{"compound": "Br6Cl2K6Mg", "space_group": "Fm-3m", "method": "r2SCAN meta-GGA", "magnetic moment per atom [μB per atom]": 0.00}
{"compound": "ScTi(BO3)2", "space_group": "P-1", "method": "HSE06 hybrid DFT", "heat of formation [eV atom⁻¹]": -3.00}